DFT results

HSE06 ΔSCF on r²SCAN geometries predicts that an O atom (neighbours Ga at 1.82 Å (which has 4 O), Zn at 1.97 Å (3 O), Zn at 2.02 Å (5 O); 2.73 Å from the defect) at an O vacancy holding one H (charge +1; as H on metal; the missing O was bonded to 1 In, 1 Ga and 1 Zn; nearest metals In at 1.7 Å, Ga at 2.1 Å, Zn at 2.2 Å, Zn at 2.8 Å and Ga at 3.0 Å) in amorphous InGaZnO4 cooled from the melt at 3 K/ps (remark: not checked against measurements; a learned potential made the glass; without the cell's charged background, about 0.2 eV higher per unit of positive charge) has an O 1s BE shift vs. mean O BE of the defect-free film of -0.23 eV.